DFT results

With rev-vdW-DF2, we obtain for the reaction CH3CHCH* → CH2CHCH* + H* on Co/Si-terminated CoSi2(110) (remark: this method missed its lab check) an activation barrier from the adsorbed reactant of 0.91 eV. With r2SCAN, we obtain for an In atom (bonded to 4 O and 1 H; to 5 O without the defect; 2.00 Å from the defect) at an O vacancy holding one H (charge +1; as H on metal; the missing O was bonded to 2 In and 1 Ga; nearest metals Ga at 1.9 Å, In at 2.1 Å, In at 2.7 Å, In at 3.5 Å and In at 3.6 Å) in InGaZnO4 (amorphous) (remark: such values missed their lab check, which had only other elements; a learned potential made the glass; the sign means little, as η is near 1) a quadrupole coupling C_Q of ¹¹⁵In of -133 MHz and a field-gradient asymmetry η of 0.97. With HSE06, we obtain for N on O's site in amorphous In-Ga-Zn oxide (In:Ga:Zn = 1:1:4) (at an O site originally bonded to Ga at 1.82 Å, Zn at 1.90 Å, Zn at 1.94 Å) (remark: a learned potential made the glass; not checked against measurements, and a related check on crystals missed; a single hole may be bound too weakly; one site in one model) an effective correlation energy U of 0.36 eV. Calculations on a vacancy of Ti in amorphous Ti42C17N41 (mean over sites) with r2SCAN (remark: not checked against measurements; a learned potential made the glass; sites were chosen for an easy hop of the host's atom) yield a barrier for a neighbouring Ti atom to hop in of 1.41 eV. With rev-vdW-DF2//r2SCAN+rVV10, we obtain for the reaction SiH(NMe2)3 → Si(NMe2)3* + H* (SiH(NMe2)3 = tris(dimethylamino)silane) at a full inhibitor layer of (dimethylamino)trimethylsilane (bound by SiMe3(NMe2) → SiC5H14N* + ½ H2; 2.0 per nm²) on bare tungsten(110) (in-plane cell area 1.48 nm²) (remark: not checked against measurements; from a constrained structure, not a true saddle) a transition-state energy (relative to the separated reactants) of 1.21 eV and an activation barrier (from the adsorbed state) of 1.78 eV. With rev-vdW-DF2//r2SCAN+rVV10, we obtain for the reaction Hf(NMe2)4 → C8H23HfN4* + H* (by C-H scission; Hf(NMe2)4 = tetrakis(dimethylamido)hafnium) at a full inhibitor layer of pyridine (bound by pyridine → C5H4N* + ½ H2; 4.7 per nm²), less one molecule per cell, on bare copper(111) (in-plane cell area 1.48 nm²) (remark: not checked against measurements; a product has no bond to the surface, and might desorb) a reaction energy (from the separated reactants to the adsorbed products) of 0.55 eV. Calculations on a Ga atom (neighbours O at 1.80, 1.83, 1.86 and 2.10 Å; nearest metal In at 2.92 Å; 3.09 Å from the defect) at an O vacancy (charge +2; the missing O was bonded to 2 In and 1 Ga; nearest metals In at 2.5 Å, In at 2.6 Å, Ga at 2.9 Å, Ga at 3.1 Å and In at 3.5 Å) in amorphous indium gallium oxide with an atomic In:Ga ratio of 3:1 with r2SCAN (remark: not checked against measurements; a learned potential made the glass; without the cell's charged background, about 0.2 eV higher per unit of positive charge; with the core hole its sign may differ) yield an initial-state Ga 1s binding-energy shift (relative to its element's mean in the defect-free film) of 0.35 eV and an initial-state Ga 1s binding-energy shift (relative to the same atom without the defect) of 0.29 eV. Calculations on the gas-phase dissociative electron attachment e⁻ + PtHMe3 → PtHMe2 + CH3⁻ with B2GP-PLYP-D3(BJ)//ωB97X-D3(BJ) (remark: not checked against measurements) yield a thermochemical threshold energy at 0 K of 1.92 eV. Calculations on the homogeneous gas-phase protolytic reaction between GeCl4 and HI producing GeCl3I and HCl with ωB97M-V//ωB97X-D3(BJ) (remark: this method missed its lab check on activation energies) yield an activation enthalpy at 298 K (from separated reactants, singlet path) of 144.5 kJ/mol. With PBEsol ΔSCF on r2SCAN+rVV10 geometries, we obtain for an F atom (in C4F6; bonded to C; F-C 1.31 Å; one of 3 alike) of reacted hexafluorobutadiene (turned into C5H3F6 (with CH3 from the slab, on Si)) on α-cristobalite SiO2(101) with 4.9 Si-CH3 per nm² (coverage 0.61 per nm²) (remark: not checked against measurements; other products may be lower) a core-level F 1s binding-energy shift (relative to F bonded to C in gaseous C4F6, 1.31 Å from its heavy neighbour) of -1.47 eV. With r2SCAN on r2SCAN+rVV10 geometries, we obtain for a surface N atom (bonded to N and Si; 0.6 Å above the adsorbate-free surface's top heavy atom) beside reacted O3 (split into O (on Si) and O2 (on N and Si)) on adsorbate-free β-Si3N4(0001) (surface concentration Γ = 0.67 nm⁻²) (remark: the surface is metastable, as it has a lower form; other products may be lower; less sure, as electrons probably drifted into a level that the hole pulls down) a Bader charge of N (with the core hole, counting its charge) of -0.86 e. With LC-ωPBE-D3(BJ)/SMD//B3LYP-D4, we obtain for the acidic hydrolysis of SiCl3-Cl with H3O⁺ in aqueous solution (Si–Cl bond scission) (associative attack at 1 molar etchant, with 3 more water molecules included explicitly) (remark: this method missed its lab check; the change with temperature is unreliable; probably too high, as the hydronium must stay beside the bond) a log10 of the Eyring rate per bond in s⁻¹ (80 °C, 1 mol/L of etchant) of -1.3 and a log10 of the Eyring rate per bond in s⁻¹ (160 °C, 1 mol/L of etchant) of -0.6. Calculations on cobalt diffusing by the vacancy mechanism in cubic TiC (Fm-3m, #225) (C-site substitutional–vacancy pair, vacancy also on the C site) with RPBE on r2SCAN geometries (remark: not checked against measurements) yield a solute-vacancy binding energy (positive if they attract) of 0.22 eV. Calculations on the reaction SiCl2CH2CHCH2* → CH2CHCH2* + SiCl2* on Si-terminated NiSi2(111) with optB88-vdW//rev-vdW-DF2 (remark: not checked against measurements) yield a reaction energy (each species adsorbed separately) of 0.55 eV. Calculations on a C atom (in C2H6In; bonded to 3 H and In; one of 2 alike) of reacted InMe3 (split into C2H6ClIn (with Cl from the slab, with no bond to the surface) and CH3 (on Si)) on Si(111):Cl with a single Cl on every topmost Si atom (surface concentration Γ = 0.87 nm⁻²) with PBEsol ΔSCF on r2SCAN+rVV10 geometries (remark: not checked against measurements; other products may be lower) yield a core-level C 1s binding-energy shift (relative to C bonded to 3 H and In in gaseous InMe3) of -0.58 eV. With RPBE, we obtain for P at the coincidence-site-lattice (CSL) interface of Cu(111) and trigonal Ta2N(0001) with Ta termination (area per solute 0.72 nm², supercell with 13:9 surface cells, rotation angle 13.9°, in-plane strains in Ta2N of -1.2% and -1.2%) (remark: the same calculation in r2SCAN missed its lab check; an idealized interface, with no sites tried inside the Ta2N; the conductor would break within itself first) a Rice-Wang change in the work of separation per solute atom (negative if embrittling) (solute on the Ta2N fracture surface) of -1.48 eV.